Simulation summary

4H-SiC, point defect V(C), polytype 4H, quasicubic (k) C lattice site, defect charge +1, total spin 1/2, point group ≈ Cs / r²SCAN on HSE06 geometries / net spin on all the C atoms 0.27 electrons / net spin on all the Si atoms 0.73 electrons